{"formula": "GeSiO4", "sg": "No. 65", "case": "(010) surface, t_film = 6.2 Å", "xc": "rigid-ion Morse (force field)", "surface energy per unit area [J/m²]": 1.7}
{"formula": "ZnGaInO4", "sg": "No. 160", "case": "(11-20) surface, t_film = 8.4 Å", "xc": "r²SCAN", "surface energy per unit area [J/m²]": 1.2}
{"formula": "TaN", "sg": "No. 187", "case": "(11-20) surface, t_film = 8.7 Å", "xc": "LDA (VWN)", "remark": "doubtful: it includes the strain energy of another functional's geometry", "surface energy per unit area [J/m²]": 3.7}
{"formula": "CuPt-ordered GaInAs2", "case": "(11-20) surface, t_film = 6.2 Å", "xc": "SCAN", "remark": "doubtful: it includes the strain energy of another functional's geometry", "surface energy per unit area [J/m²]": 0.6}
{"formula": "fcc Ir", "sg": "Fm-3m", "case": "(110) surface, 8.1 Å film", "xc": "r2SCAN+rVV10", "remark": "doubtful: it includes the strain energy of another functional's geometry", "surface energy per unit area [J/m²]": 3.5}
{"formula": "K2ClBr", "sg": "No. 166", "case": "(10-10) surface, t_film = 5.1 Å", "xc": "DFT-LDA", "surface energy per unit area [J/m²]": 0.3}
{"formula": "BaNa2S2", "sg": "P-3m1", "case": "(11-20) surface, 11.4 Å film", "xc": "r²SCAN", "surface energy per unit area [J/m²]": 0.6}
{"formula": "Zn2ScTe3H", "sg": "No. 187", "case": "(11-20) surface, t_film = 3.9 Å", "xc": "AM05", "remark": "doubtful: it includes the strain energy of another functional's geometry", "surface energy per unit area [J/m²]": 0.2}